r2SCAN+rVV10 run on monoclinic (P21/c) HfO2 with Y on 3.12% of the cation sites and F on 1.56% of the anion sites, stress-free, one quasi-random Hf31YO63F cell finished: mean Bader charge of Y = 2.25 e, mean Bader charge of Hf = 2.72 e, mean Bader charge of O = -1.36 e, mean Bader charge of F = -0.81 e
r2SCAN+rVV10 run on t-Hf0.5Zr0.5O2 (space group P42/nmc) co-doped with 3.12% Y and 3.12% Gd on cation sites plus 1.56% compensating V_O per O site, zero external stress, random alloy modelled by one Hf15Zr15YGdO63 SQS finished: mean Bader charge of Y = 2.26 e, mean Bader charge of Hf = 2.73 e, mean Bader charge of Zr = 2.70 e, mean Bader charge of Gd = 2.22 e, mean Bader charge of O = -1.36 e
r2SCAN+rVV10 run on Pbca HfO2 doped with 6.25% Y on the cation sublattice, with 1.56% charge-compensating plus 1.56% uncompensated vacancies on the O sublattice, zero external stress, random alloy modelled by one Hf30Y2O62 SQS finished: mean Bader charge of Y = 2.25 e, mean Bader charge of Hf = 2.68 e, mean Bader charge of O = -1.37 e
r2SCAN+rVV10 run on polar o-HfO2 with 6.25% of the cations replaced by Y and 1.56% of the O sites left vacant as compensation, (111) film, equibiaxial strain 0%, one SQS realization, cell contents Hf30Y2O63 finished: mean Bader charge of Y = 2.24 e, mean Bader charge of Hf = 2.73 e, mean Bader charge of O = -1.37 e